| crystal | symmetry | case | functional | remark | result |
|---|---|---|---|---|---|
| Si (silicon) | - | vanadium substitutional, charge 0, spin 1/2, about D2d symmetry, nucleus: Si with 3 Si at 2.35 Å and 1 V at 2.45 Å, 2.45 Å from the atom with the most spin, mean of 4 alike | HSE06 | the ground state is unsure; sensitive to the k-mesh; the isotropic part lacks core polarization | principal ²⁹Si hyperfine value (smallest in size) 84.0 MHz; principal ²⁹Si hyperfine value (middle in size) 85.5 MHz; principal ²⁹Si hyperfine value (largest in size) 123 MHz |
| amorphous In-Ga-Zn oxide (In:Ga:Zn = 1:4:1) | - | O atom (bonded to 1 In and 2 Ga; 3.16 Å from the defect) at an O vacancy holding one H (charge +1; as H on metal; the missing O was bonded to 3 Ga; nearest metals Ga at 1.8 Å, Ga at 2.0 Å, Ga at 2.2 Å, Ga at 3.1 Å and Zn at 3.1 Å) | r2SCAN | not checked against measurements; a learned potential made the glass; without the cell's charged background, about 0.2 eV higher per unit of positive charge; with the core hole its sign may differ | initial-state O 1s binding-energy shift (relative to its element's mean in the defect-free film) 0.46 eV; initial-state O 1s binding-energy shift (relative to the same atom without the defect) -0.01 eV |
| 4H-silicon carbide | - | B-C pair (B_{C}–C_{i}), 4H polytype, charge 0, spin 1/2, on the quasi-cubic site of C, about Cs symmetry, nucleus: Si with 3 C at 1.86 to 1.88 Å and 1 B at 1.90 Å, 2.56 Å from the atom with the most spin | PBEsol on HSE06 geometries | this charge is never the stable one | net spin on the atom (in its Voronoi cell) 0.068 electrons |
| near-interfacial V_O defect containing 2 added F atoms, a-HfO2 on a-InGa3Zn2O8 | - | 0.1 Å into the amorphous HfO2 from interface 2 | TASK | one site in one model; the glass itself may hold the carrier; includes a wider rearrangement of the stack; the same calculation in HSE06 missed its lab check | transition level above valence band of amorphous InGa3Zn2O8 (+2/0) 0.18 eV |
| gas-phase reaction Ru(chd)(CO)2 + Si(OOH)(OSiH3)3 → RuH(OOSi(OSiH3)3)(chd)(CO)2 | - | second reactant: a molecular model of a hydroperoxide; surface modeled: silica; chd: 1,3-cyclohexadiene | ωB97M-V//ωB97X-D3(BJ) | not checked against measurements | activation enthalpy at 298 K (from separated reactants, singlet path) 41.8 kJ/mol |
| non-crystalline In–Ga–Zn oxide with [In]:[Ga]:[Zn] = 2:1:2 | - | Ga atom (bonded to 5 O; 2.52 Å from the defect) at interstitial H (charge +1; as a hydroxyl; nearest metals Zn at 2.4 Å, In at 2.5 Å, Ga at 2.5 Å, Ga at 2.5 Å and Zn at 2.6 Å) | r2SCAN | not checked against measurements; a learned potential made the glass; without the cell's charged background, about 0.2 eV higher per unit of positive charge; with the core hole its sign may differ | initial-state Ga 1s binding-energy shift (relative to its element's mean in the defect-free film) 0.00 eV; initial-state Ga 1s binding-energy shift (relative to the same atom without the defect) 0.07 eV |
| Sc-substituted wurtzite GaN (58.3% cation-site substitution) | - | stress-free, one quasi-random Sc28Ga20N48 cell, single domain | r2SCAN | the same calculation in r2SCAN+rVV10 missed its lab check; uncertain, as one strain is very soft | piezoelectric constant d33 135.7 pm/V; piezoelectric constant d31 -44.4 pm/V; piezoelectric constant d15 -1.2 pm/V |
| gas-phase reaction [NbF5]2 → 2 NbF5 | - | - | a collision-limit estimate on r2SCAN-D4//PBE0-D3(BJ) | not checked against measurements | log10 of an upper bound on the high-pressure rate constant in s⁻¹ (200 °C) 8.9; log10 of an upper bound on the high-pressure rate constant in s⁻¹ (300 °C) 10.6; log10 of an upper bound on the high-pressure rate constant in s⁻¹ (400 °C) 11.7 |
| RhAl (rhodium aluminide) | No. 221 | F trapped at a vacancy of Al, F next to 8 Rh and 6 Al | r2SCAN | - | shortest F-Rh distance 2.64 Å; shortest F-Al distance 2.93 Å; distance of F from the nearest ideal Al site (a vacated one) 0.00 Å |
| SiBrCl(ads) → SiCl(ads) + Br(ads) on TiSi(210) (Si termination, b < c < a setting) | - | - | RPBE//rev-vdW-DF2 | - | activation barrier from the adsorbed reactant 0.15 eV |
| InP (indium phosphide) | - | H interstitial defect, charge +1, no free-carrier scattering | r2SCAN + T-matrix and Boltzmann transport | this method missed its lab check on dopants that give free carriers; the defect's scattering is probably a little low; rough, as an atom is too loosely held to be harmonic | threshold defect concentration (lowering the lattice thermal conductivity at 300 K by 10%) 1.1e+18 cm⁻³; threshold defect concentration (lowering the lattice thermal conductivity at 300 K by 50%) 2.8e+19 cm⁻³ |
| amorphous TiO2 surface with an OH density of 4.1 nm⁻² | - | reaction MoCl5 → MoCl4* + Cl* at a full inhibitor layer of (dimethylamino)trimethylsilane (bound by SiMe3(NMe2) + H* → SiC3H9* + C2H7N; 3.4 per nm²), less one molecule per cell,, 1.46 nm² cell | optB88-vdW//r2SCAN+rVV10 | not checked against measurements; a product has no bond to the surface, and might desorb; one patch of a glass that a learned potential made | reaction energy (from the separated reactants to the adsorbed products) -1.27 eV |
| gaseous ZnHMe | - | name: hydrido(methyl)zinc | CCSD(T)//ωB97X-D3(BJ) | not checked against measurements | vertical ionization energy 10.04 eV; adiabatic ionization energy 9.51 eV |
| gas-phase reaction Ir(Me-amd)(chd) → Ir(chd) + Me-amd | - | Me-amd: N,N'-dimethylacetamidinato, chd: 1,3-cyclohexadiene | PBE0-D3(BJ) | not checked against measurements | bond dissociation enthalpy at 298 K 466.5 kJ/mol; reaction entropy at 298 K and 1 bar 201 J/(mol K) |
| clean Ag(100) surface after uptake of 18.1 Br atoms/nm² | - | removal of one surface atom as AgBr(g), 1.33 nm² cell | r2SCAN+rVV10 | not checked against measurements; a rebuilt layer, which a real surface needn't reach; an upper bound | removal energy (at the easiest site found, with any ligands taken from the surface) 3.21 eV |
| monoclinic hafnia | - | P replacing O, charge +1, on the O site with 3 Hf at 2.04 to 2.14 Å, atom: O with 1 P at 1.78 Å and 3 Hf at 2.11 to 2.23 Å, 1.8 Å from the defect | PBEsol ΔSCF on r2SCAN geometries | such values missed their lab check | core-level O 1s binding-energy shift (relative to the same site in the perfect crystal) 1.52 eV; core-level O 1s binding-energy shift (relative to the mean over O's sites in the perfect crystal) 1.28 eV |